Task: estimate the time-dependent r2SCAN result for zinc-blende BeS (F-43m).
Answer: TDDFT principal electron energy-loss peak position 21.5 eV

Task: estimate the time-dependent r2SCAN result for MoRe<sub>2</sub>B<sub>6</sub> (R-3m).
Answer: TDDFT principal electron energy-loss peak position 26.8 eV

Task: estimate the time-dependent r2SCAN result for lithium monoboride (P6<sub>3</sub>/mmc).
Answer: TDDFT principal electron energy-loss peak position 14.3 eV

Q: What does time-dependent r2SCAN give for ReOs6Ir (Pmm2)?
A: The TDDFT principal electron energy-loss peak position is 31.4 eV.

Q: What does time-dependent r2SCAN give for rutile germanium oxide (P4<sub>2</sub>/mnm)?
A: The TDDFT principal electron energy-loss peak position is 26.2 eV.

Task: estimate the time-dependent r2SCAN result for MgAl2Si2 (P-3m1).
Answer: TDDFT principal electron energy-loss peak position 15.3 eV

Task: estimate the time-dependent r2SCAN result for Al<sub>3</sub>BC (Pnma).
Answer: TDDFT principal electron energy-loss peak position 18.6 eV

Q: What does time-dependent r2SCAN give for Re<sub>3</sub>Ru<sub>4</sub>Pt (P-6m2)?
A: The TDDFT principal electron energy-loss peak position is 30.2 eV.

Q: What does time-dependent r2SCAN give for W<sub>6</sub>OsPt (Pm-3)?
A: The TDDFT principal electron energy-loss peak position is 26.7 eV.

Task: estimate the time-dependent r2SCAN result for InS<sub>4</sub> (I-4).
Answer: TDDFT principal electron energy-loss peak position 16.6 eV

Q: What does time-dependent r2SCAN give for W<sub>2</sub>ReB<sub>6</sub> (Cmcm)?
A: The TDDFT principal electron energy-loss peak position is 26.3 eV.

Q: What does time-dependent r2SCAN give for LiAl3Si6 (Pmma)?
A: The TDDFT principal electron energy-loss peak position is 15.9 eV.

Q: What does time-dependent r2SCAN give for Re2IrB6 (P-62m)?
A: The TDDFT principal electron energy-loss peak position is 27.6 eV.

Task: estimate the time-dependent r2SCAN result for W<sub>5</sub>Ir<sub>2</sub>B<sub>14</sub> (Cmcm).
Answer: TDDFT principal electron energy-loss peak position 26.3 eV

Task: estimate the time-dependent r2SCAN result for BeSiS<sub>3</sub> (P4<sub>2</sub>/mnm).
Answer: TDDFT principal electron energy-loss peak position 20.4 eV

Task: estimate the time-dependent r2SCAN result for Os<sub>5</sub>PtB<sub>4</sub> (P-6m2).
Answer: TDDFT principal electron energy-loss peak position 29.7 eV